DFT results

Crystal; Symmetry; Theory; Result
Cl6KNaTh; P-31c; r2SCAN+rVV10; "average Bader charge of K 0.88 e; average Bader charge of Na 0.88 e; average Bader charge of Th 2.63 e; average Bader charge of Cl -0.73 e"
RhSTe2Y4; P2/m; r2SCAN+rVV10; "average Bader volume per Y atom 16.2 Å^3; average Bader volume per Rh atom 33.8 Å^3; average Bader volume per Te atom 39.6 Å^3; average Bader volume per S atom 28.7 Å^3"
RbNaTl2Cl4; P2/m; r2SCAN+rVV10 shifted to the HSE06 gap; "index of refraction at 589 nm along a principal axis tilted 7° from a 1.87; index of refraction along b at a wavelength of 589 nm 1.87; principal refractive index at 589 nm (axis nearly normal to the ab plane) 1.89"
C6H14N8O4S2; C2/c; r2SCAN+rVV10 shifted to the HSE06 gap; "index of refraction at 589 nm along a principal axis tilted 10° from a 1.55; index of refraction along b at a wavelength of 589 nm 1.83; n(589 nm) at 18° from c 1.96"